DFT results

DFT (r2SCAN) run on glassy InGaZnO4, O atom (of a hydroxyl; neighbours Ga at 1.92 Å (which has 4 O), Zn at 2.16 Å (5 O); H at 0.975 Å; 0.97 Å from the defect) at interstitial H (charge +1; as a hydroxyl; nearest metals Ga at 2.3 Å, Zn at 2.4 Å, Zn at 2.6 Å, In at 2.8 Å and In at 2.8 Å) (remark: such values missed their lab check; a learned potential made the glass; includes a lasting rearrangement of the glass) finished: ¹⁷O quadrupolar coupling constant C_Q = -5.38 MHz, EFG asymmetry parameter η = 0.64